Pd$_{8}$InSb$_{2}$ (C2/m) by r2SCAN meta-GGA → shear modulus 33.6 GPa, Young's modulus 93.4 GPa, Poisson ratio 0.39, density 10.9 g/cm³, hydrostatic bulk modulus 138 GPa, universal anisotropy index 1.3
MnRuRhGe (F-43m) by r2SCAN meta-GGA → shear modulus 104 GPa, Young's modulus 268 GPa, Poisson ratio 0.30, density 10.2 g/cm³, hydrostatic bulk modulus 220 GPa, universal anisotropy index 0.08
Ca2MnO6W (R3) by r2SCAN+U → shear modulus 56.1 GPa, Young's modulus 146 GPa, Poisson ratio 0.30, density 5.58 g/cm³, hydrostatic bulk modulus 117 GPa, universal anisotropy index 0.40
Sc$_{2}$VTe$_{4}$ (Cm) by r2SCAN+rVV10 → shear modulus 31.5 GPa, Young's modulus 78.1 GPa, Poisson ratio 0.24, density 5.63 g/cm³, hydrostatic bulk modulus 49.9 GPa, universal anisotropy index 0.19